Calculated properties

Li on Si's site in 3C-SiC [F-43m] (charge -1, 2 unpaired electrons, no free-carrier scattering, 1e20 defects/cm³) was studied in HSE06 (partly with r2SCAN force constants) + T-matrix and Boltzmann transport (remark: the same calculation in r2SCAN missed its lab check on dopants that give free carriers; leaves out scattering by the defect's spin or reorientation; may not be converged in the phonon mesh; rough, as its electronic state depends on the k-points), where its κ$_{L}$ (300 K, defect mass perturbation only) equals 433 W/(m K).

Within r2SCAN + T-matrix and Boltzmann transport, a Li$_{\mathrm{In}}$ center in bixbyite indium oxide [Ia-3, no. 206] (C2-symmetry In site, charge +1, N↑ − N↓ = 1, free carriers not scattering phonons) (remark: this method missed its lab check on dopants that give free carriers; the defect's scattering is probably a little low; leaves out scattering by the defect's spin or reorientation; rough, as it's largely extrapolated to long waves; rough, as an atom is too loosely held to be harmonic) is found to have a lattice part of the thermal conductivity at 300 K with 1 × 10²¹ defects per cm³ of 4.82 W/(m K).